Computed values

## indium gallium selenide InGaSe3 (P6_3/mmc, No. 194), using the InGaS3 cell parameters
r²SCAN results
average distance from each atom to its closest neighbor: 2.451 Å
average distance from the Se site to the atoms in its nearest-neighbour shell: 2.538 Å

## Cu3AsTe4 (I-42m, No. 121), [110]–[001] shear strain: +4.5%
r²SCAN results
average distance from each atom to its closest neighbor: 2.551 Å
shortest As–neighbor distance in the first coordination shell: 2.665 Å
longest center-to-vertex distance in the As coordination polyhedron: 2.733 Å

## palladium silicide Pd3Si (Pm-3m, No. 221), using the Ni3Si cell parameters
r²SCAN results
average distance from each atom to its closest neighbor: 2.450 Å
average distance from the Pd site to its 12 nearest neighbors: 2.450 Å

## niobium molybdenum arsenide NbMoAs4 (P2/m, No. 10), [010]–[001] shear strain: +0.75%
r²SCAN results
average distance from each atom to its closest neighbor: 2.578 Å
shortest Nb–neighbor distance in the first coordination shell: 2.633 Å
longest center-to-vertex distance in the Nb coordination polyhedron: 3.376 Å

## In2Al3As3Sb2 (Imm2, No. 44), +1.5% biaxial strain in (001), no Poisson relaxation
HSE06 results
average distance from each atom to its closest neighbor: 2.602 Å
shortest In–neighbor distance in the first coordination shell: 2.667 Å
longest center-to-vertex distance in the In coordination polyhedron: 2.789 Å

## Ti2Pt3S3Se7 (P3m1, No. 156), [11-20]–[1-100] shear strain: +3.6%
r2SCAN+D3(BJ) results
average distance from each atom to its closest neighbor: 2.469 Å
shortest Se–neighbor distance in the first coordination shell: 2.471 Å
longest center-to-vertex distance in the Se coordination polyhedron: 2.610 Å

## Ni2CuIn4 (R-3m)
r²SCAN results
average distance from each atom to its closest neighbor: 2.552 Å
lattice parameter a: 4.209 Å
average distance from the In site to the atoms in its nearest-neighbour shell: 2.844 Å

## Sr2NaO2I (R-3m, No. 166), using the Sr2AgO2I cell parameters
GGA-PBEsol results
average distance from each atom to its closest neighbor: 2.414 Å
average distance from the Na site to its 2 nearest neighbors: 2.106 Å